[PET-OMat-S (machine-learned potential)] HfZrAs3Se (space group Cmm2), Si substituting for As (5-fold site), under +3% of biaxial strain in the (110) plane (on the ordered crystal's own axes), 1 in 12: energy of substitution = 1.36 eV
[PET-OMat-S (machine-learned potential)] Bi2K (space group I4_1/amd), rubidium on the potassium site, +3.6% biaxial strain in the (001) plane, 1/8 doping: energy of substitution = 0.01 eV
[PBEsol] Al4CuRu (space group I422), silver on the ruthenium site, 1 of 4 replaced: energy of substitution = 1.71 eV
[PBEsol] ZrAg5Sn2 (space group Pmm2), Cd substituting for Sn (site 1 of 2), 1 in 8: energy of substitution = 0.27 eV
[PBEsol] Ge5Si5Sn2 (space group Pm), antimony on the silicon site (site 3 of 5), 1 of 10 replaced (remark: doubtful): energy of substitution = 0.48 eV
[optB86b-vdW] MoC (space group P63/mmc), In substituting for Mo, 1 in 18 (remark: doubtful: it includes the strain energy of another functional's geometry): energy of substitution = 4.44 eV
[PET-OMat-S (machine-learned potential)] In6Al2N7As (space group Cm), Mg substituting for In (site 5 of 6), 1 in 12: energy of substitution = -1.35 eV
[PET-MAD-S 1.6 (machine-learned potential)] Mo2SeTe3 (space group P3m1), Bi substituting for Te (site 1 of 3), 1 in 12 (remark: doubtful: it includes the strain energy of another functional's geometry): energy of substitution = 1.02 eV
[PBE] wurtz-stannite CdLi2S4Sn, chlorine on the sulfur site (site 2 of 3), 1 of 16 replaced: energy of substitution = -0.07 eV
[PBE] Al3P2As (space group P3m1), Ti substituting for Al (next to 4 P), 1 in 12 (remark: doubtful: it includes the strain energy of another functional's geometry): energy of substitution = 0.89 eV
[PBEsol] argutite (GeO2), iron on the germanium site, 1 of 8 replaced: energy of substitution = 1.80 eV
[PBEsol] CdTe2Zn (space group P3m1), aluminum on the zinc site, +1.5% biaxial strain in the (0001) plane, 1/9 doping (remark: doubtful): energy of substitution = 0.81 eV
[PW91] CHf2N2Ti (space group I4mm), tungsten on the titanium site, 1 of 5 replaced (remark: doubtful: it includes the strain energy of another functional's geometry): energy of substitution = 3.03 eV
[PBEsol] B2 AlRu, nickel on the ruthenium site, 1 of 16 replaced: energy of substitution = -0.34 eV
[PBE+D3(BJ)] Br3CdCs (space group P6_3/mmc), antimony on the cadmium site, 1 of 6 replaced (remark: doubtful: it includes the strain energy of another functional's geometry): energy of substitution = 2.64 eV
[PET-OMat-S (machine-learned potential)] AlInN3Y (space group P3m1), titanium on the aluminum site, 1 of 9 replaced: energy of substitution = -1.02 eV